HSE06 predicts that Hf_Zr (site 3 of 5) in tetragonal ScZr12Zn3 (space group P4/mmm) (sublattice concentration 1/24) has a near-Fermi-level density of states (DOS, window half-width ≈ 0.4 eV) of 0.824 states/eV per atom.
HSE06 predicts that V_W× in cubic Ta2WMo (space group F-43m) (32-atom host supercell) has a near-Fermi-level density of states (DOS, window half-width ≈ 0.4 eV) of 0.685 states/eV per atom.
OFR2 gives trigonal Mg2Ti4CN (space group P-3m1) a near-Fermi-level density of states (DOS, window half-width ≈ 0.4 eV) of 0.687 states/eV per atom.
HSE06 predicts that Lu substituting for La (site 2 of 2) in La3Pt2Ge4 (space group C2/m) (11.1% Lu) has a near-Fermi-level density of states (DOS, window half-width ≈ 0.4 eV) of 0.392 states/eV per atom.
r2SCAN predicts that Sr3Pt4Zn4 (space group I-42m) has a near-Fermi-level density of states (DOS, window half-width ≈ 0.4 eV) of 0.333 states/eV per atom.
HSE06 predicts that V_Ta× (next to 1 Pd and 13 Ta) in tetragonal Ta2Pd (space group P4/nmm) (24-atom host supercell) has a near-Fermi-level density of states (DOS, window half-width ≈ 0.4 eV) of 0.608 states/eV per atom.
PBEsol gives orthorhombic Ti8Nb8Mo15Pb (space group Immm) a near-Fermi-level density of states (DOS, window half-width ≈ 0.4 eV) of 1.030 states/eV per atom.
HISS gives Ga_Zn in trigonal CaAu2AgZn2 (space group P-3m1) (sublattice concentration 1/12) a near-Fermi-level density of states (DOS, window half-width ≈ 0.4 eV) of 0.306 states/eV per atom.
TM predicts that N_O (next to 1 Ti) in tetragonal Sr3Ti2O6 (space group I4/mmm) (3.33% N doping) has a near-Fermi-level density of states (DOS, window half-width ≈ 0.4 eV) of 0.331 states/eV per atom.
HSE06 gives Ta_Nb in monoclinic Nb2O3 (space group C2/c) (12.5% Ta doping) a near-Fermi-level density of states (DOS, window half-width ≈ 0.4 eV) of 0.148 states/eV per atom.
PBEsol gives In_i× in monoclinic Sr3Ag2In9 (space group C2/m) (28-atom host supercell) a near-Fermi-level density of states (DOS, window half-width ≈ 0.4 eV) of 0.349 states/eV per atom.
PBEsol gives Sc_Ga× in tetragonal Sc5In4Ga (space group P4/mmm) (40-atom host supercell) a near-Fermi-level density of states (DOS, window half-width ≈ 0.4 eV) of 0.916 states/eV per atom.
HSE06 predicts that V_Hf× in Hf2CSe MAX phase (32-atom host supercell) has a near-Fermi-level density of states (DOS, window half-width ≈ 0.4 eV) of 0.178 states/eV per atom.
HSE06 gives VTaNbC3 (space group P3m1) a near-Fermi-level density of states (DOS, window half-width ≈ 0.4 eV) of 0.328 states/eV per atom.
HSE06 gives cubic ZnCu (space group Fd-3m) a near-Fermi-level density of states (DOS, window half-width ≈ 0.4 eV) of 0.220 states/eV per atom.
optB88-vdW predicts that Si_Se (site 4 of 4) in 4H-NbSe2 (space group P-6m2) (3.12% Si doping) (remark: doubtful: the cells may differ in a second way, such as a distortion that only some of them made, so their differences needn't come from the stated change) has a near-Fermi-level density of states (DOS, window half-width ≈ 0.4 eV) of 0.664 states/eV per atom.
r2SCAN+rVV10 predicts that Hf_Ti (14-fold site) in orthorhombic Ti2Fe4AlGa (space group Pmma) (12.5% Hf doping) (remark: doubtful) has a near-Fermi-level density of states (DOS, window half-width ≈ 0.4 eV) of 0.749 states/eV per atom, an electron spin polarization in an energy window around EF of -31.64 %, a M_tot per cell of 22.64 μ_B and a max. atomic spin moment ms of 2.307 μ_B.
MS-B86bl predicts that a neutral Ta vacancy in TaMo7 (space group P4/mmm) (32-atom cell) has a near-Fermi-level density of states (DOS, window half-width ≈ 0.4 eV) of 0.600 states/eV per atom.
PBEsol predicts that CuCo3Ni2S8 (space group R3m) has a near-Fermi-level density of states (DOS, window half-width ≈ 0.4 eV) of 0.490 states/eV per atom.
r2SCAN predicts that V_Ta× (11-fold site) in orthorhombic TaRuB (space group Pmma) (36-atom host supercell) has a near-Fermi-level density of states (DOS, window half-width ≈ 0.4 eV) of 0.324 states/eV per atom.
HSE06 gives Ni_Pd in orthorhombic PtPdSi (space group Pnma) (sublattice concentration 1/8) a near-Fermi-level density of states (DOS, window half-width ≈ 0.4 eV) of 0.143 states/eV per atom.
r2SCAN gives Cu_Ni in cubic MgTiNi4 (space group F-43m) (sublattice concentration 1/16) a near-Fermi-level density of states (DOS, window half-width ≈ 0.4 eV) of 0.793 states/eV per atom.
r2SCAN gives orthorhombic Sc8As2SeS5 (space group Immm) a near-Fermi-level density of states (DOS, window half-width ≈ 0.4 eV) of 0.484 states/eV per atom and an E_mix (ref. Sc4AsSe3 and Sc4AsS3, both Cmmm) of 7.241 meV per atom.
r2SCAN gives Li_i× in trigonal V2SnO6 (space group P-31m) (27-atom host supercell) a near-Fermi-level density of states (DOS, window half-width ≈ 0.4 eV) of 0.362 states/eV per atom, an electron spin polarization in an energy window around EF of 99.77 %, a M_tot per cell of 7 μ_B and a max. atomic spin moment ms of 0.981 μ_B.
LDA gives Ti2NbRu3 (space group P4/mmm) a near-Fermi-level density of states (DOS, window half-width ≈ 0.4 eV) of 0.604 states/eV per atom.
PBEsol gives V_Ni× (next to 8 Ni, 2 Ru and 2 Zn) in tetragonal RuNi6Zn (space group P4/mmm) (32-atom host supercell) a near-Fermi-level density of states (DOS, window half-width ≈ 0.4 eV) of 1.410 states/eV per atom, an electron spin polarization in an energy window around EF of -0.86 %, a M_tot per cell of 1.199 μ_B and a max. atomic spin moment ms of 0.123 μ_B.
HSE06 predicts that tetragonal Zr2In3 (space group P4/m) has a near-Fermi-level density of states (DOS, window half-width ≈ 0.4 eV) of 0.395 states/eV per atom.
HSE12s predicts that N_i× in trigonal YPt2Al3 (space group P-3m1) (54-atom host supercell) has a near-Fermi-level density of states (DOS, window half-width ≈ 0.4 eV) of 0.288 states/eV per atom.
HSEsol predicts that H_i× in tetragonal Hf2ZrInC (space group P4/mmm) (30-atom host supercell) has a near-Fermi-level density of states (DOS, window half-width ≈ 0.4 eV) of 0.380 states/eV per atom.
SCAN+rVV10 gives In_Nb in β-Nb2C (sublattice concentration 1/18) a near-Fermi-level density of states (DOS, window half-width ≈ 0.4 eV) of 0.447 states/eV per atom.
r2SCAN gives V_C× in orthorhombic Ti6CO2 (space group Pnnm) (36-atom host supercell) a near-Fermi-level density of states (DOS, window half-width ≈ 0.4 eV) of 0.644 states/eV per atom.
r2SCAN predicts that V_Ca× in rhombohedral Ca2Pd3Si (space group R-3m) (24-atom host supercell) has a near-Fermi-level density of states (DOS, window half-width ≈ 0.4 eV) of 0.306 states/eV per atom.